First-principles data

- SiH2Br2 adsorbed on Si-terminated tetragonal MoSi2(112): optB88-vdW//rev-vdW-DF2 (remark: the same calculation in rev-vdW-DF2 missed its lab check) adsorption energy (negative if bound) -0.55 eV, formation energy (against HBr(g), SiH4(g) and H2(g)) -2.12 eV
- H2S on Cl-terminated Si0.5Ge0.5(100)-(2×1), with one Cl per dimer atom, molecular adsorption, coverage 0.82 nm⁻²: RPA@PBEsol//r²SCAN+rVV10 (remark: not checked against measurements; one random arrangement of the alloy) adsorption energy (negative if bound) -0.12 eV